Compound & Case & Functional & Remark & XPS chemical shift of C 1s with respect to C bound to 2 H, C and Al in gaseous triethylaluminium [eV] & Initial-state C 1s binding-energy shift with respect to C bonded to 2 H, C and Al in the gas-phase AlEt3 molecule [eV] & Final-state term of the C 1s CLS (total minus initial-state part) relative to C bonded to 2 H, C and Al in gaseous AlEt3 [eV] \\
\hline
a-HfO2 with F coverage of 6.7 nm⁻² & C atom (bonded to 2 H, C and Al; C-C 1.54 Å, C-Al 1.96 Å) of intact adsorbed AlEt3, coverage 0.84 × 10¹⁴ cm⁻² & r²SCAN ΔSCF on r²SCAN+rVV10 geometries & not checked against measurements; one small patch, and a learned potential made the glass; the surface is metastable, as it has a lower form & -0.89 & 0.18 & -1.07 \\